Simulation summary

Ag12Cd6MoSe12SiSn4Te12 (C2); r²SCAN+rVV10; shear modulus G 12 GPa; Young's modulus E 33 GPa
Ag2SiTe3 (Imm2), neutral tellurium-site vacancy (VTe); r²SCAN+rVV10; change in net magnetic moment per vacancy 0.00 μB
LiC6H4O3N·H2O (P2_1/c); DD-r²SCANH; computed electronic band gap 5.53 eV
Pd2Sc2O7 (Fd-3m); r2SCAN; magnetic moment per atom 0.00 μB per atom
Ge2NaO12Sr3Ta2 (Pn-3m); r2SCAN; ρ 6.94 g/cm³; energy of cohesion 5.91 eV atom⁻¹; DOS at the Fermi level 0.282 per eV per atom
LaAlBr6 (Pnna); r²SCAN+U, at the ground state's structure; Ce(III) 5d level depth below EC (est.) 0.88 eV
CsLuSc2Hf2N6 (P-3m1); r2SCAN; computed minimum direct energy gap 1.75 eV
ordered W0.5Mo0.5O3 (P2_1/m); r²SCAN+rVV10; magnetic moment per atom 0.00 μB per atom
CuAl2O4 (I41/amd), (103) surface; r²SCAN+U+rVV10 (remark: may be polar); specific surface energy 1.87 J/m^2
MgHgIn4Se8 (P-4), neutral In vacancy, In-rich; r²SCAN+rVV10; formation energy E_f 3.72 eV
MoSeS (molybdenum sulfide selenide) (P3m1), (11-20) surface plane; r²SCAN+rVV10; specific surface energy 1.96 J/m^2
Ba2H4Pd (P2_1/c), (010) surface plane; r²SCAN+rVV10; specific surface energy 0.68 J/m^2
AuMo4Pd (Pmma); r2SCAN; magnetic moment per atom 0.00 μB per atom
BCoFe (Ima2); r2SCAN; atomic volume 8.8 Å^3/atom
Pb3Rh8Sc6 (P3m1), (0001) surface plane; r2SCAN; r2SCAN energy change on adsorption of H2O without dissociation -1.10 eV
AlSn3Ti5 (P6_3/mcm); r2SCAN; bulk modulus K 112 GPa
BNdNi (P4/nmm); r2SCAN; ρ 6.83 g/cm³; ΔE vs. competing phases 49 meV atom⁻¹; DOS at the Fermi level 0.87 per eV per atom
As5Au2Cs2Gd5 (I4/mmm); r2SCAN; atomic volume 29.2 Å^3/atom
NiMnO3 (R3c); r²SCAN+U; shear modulus G 119 GPa; Young's modulus E 300 GPa
CuAlP4 (P21/c); r2SCAN; ρ 3.13 g/cm³; ΔE vs. competing phases 64 meV atom⁻¹; energy of cohesion 3.79 eV atom⁻¹; DOS at the Fermi level 0.06 per eV per atom
As2CaO6 (P-31m); r²SCAN+U, scaled to measurement; Eem(Mn²⁺) from r²SCAN+U 2.43 eV
Li4Sb (I4/m); r²SCAN+rVV10; magnetic moment per atom 0.00 μB per atom
Cs6Sb2TeZn (R-3m), (0001) surface plane; band alignment in G0W0 (on r²SCAN's bands); G0W0 ionization potential 3.22 eV; G0W0 electron affinity of the most stable surface 1.08 eV
Co3O4 (Fd-3m); r²SCAN+U; highest magnetic moment on any atom 2.45 μB; magnetisation μ0M 0.00 T; magnetic energy difference ΔE = E_other − EFM (lowest-energy other order) -17 meV per magnetic atom; vs measured: ordered moment = 3.25 μB (for Co, 4.2 K, Co2+ site)